Computed values

At the MS2 level, CsO3Cl (R3m) shows a harmonic mean of the directional hole effective masses of 3.417 m_0.
At the SCAN level, KZnSb (P-6m2, no. 187) shows a harmonic mean of the directional hole effective masses of 0.112 m_0.
According to PBEsol, BGaP2 (R3m) has a harmonic mean of the directional hole effective masses of 0.260 m_0, a Hill shear modulus of 80.32 GPa, an E_VRH of 194.4 GPa, a c11 of 212.0 GPa and a c12 of 51.93 GPa.
According to PBEsol, BaCO3 (R3m) (+4.5% uniaxial strain along [0001], other dimensions held) (remark: doubtful) has a harmonic mean of the directional hole effective masses of 2.460 m_0.
According to PBE, cristobalite-like boron phosphate (remark: doubtful) has a harmonic mean of the directional hole effective masses of 3.704 m_0.
According to LDA, GaB2N2P (P3m1, no. 156) has a harmonic mean of the directional hole effective masses of 0.380 m_0.
According to GFN1-xTB (tight binding), zinc-blende BP (F-43m) (-1.2% biaxial strain in the (001) plane) has a harmonic mean of the directional hole effective masses of 0.239 m_0, an E_strain of 3.729 meV atom⁻¹ and a direction-averaged in-plane stress σ_ip (positive for tension) of -4.250 GPa.
According to PBE, zinc-blende AlAs (F-43m) (+1.6% biaxial strain in the (111) plane, other dimensions held) has a harmonic mean of the directional hole effective masses of 0.224 m_0.